Simulation summary

formula  system  theory  remark  ⁶⁷Zn C_Q [MHz]  quadrupole asymmetry parameter η
InGaZnO4 (amorphous)  Zn atom (bonded to 4 O; 3.88 Å from the defect) at interstitial H (charge -1; as a hydroxyl; nearest metals Zn at 2.4 Å, Zn at 2.5 Å, Ga at 2.5 Å, Ga at 2.5 Å and In at 2.8 Å)  r²SCAN  such values missed their lab check; a learned potential made the glass; metals trap two of the electrons, and in HSE06 such forms are almost never as stable as charge +1  15.2  0.69